Simulation summary

Calculations on a Ga atom (bonded to 5 O; 3.79 Å from the defect) at interstitial H (charge -1; as H on metal; nearest metals In at 1.7 Å, Zn at 2.5 Å, Ga at 2.7 Å, Ga at 2.7 Å and Ga at 3.6 Å) in a-InGaZnO4 obtained at a quenching rate of 3 K ps⁻¹ with LAK on r²SCAN geometries (remark: such values missed their lab check; a learned potential made the glass; usually not the lowest form at this charge; includes a lasting rearrangement of the glass) yield a quadrupole interaction constant C_Q of the ⁷¹Ga nucleus of -10.3 MHz.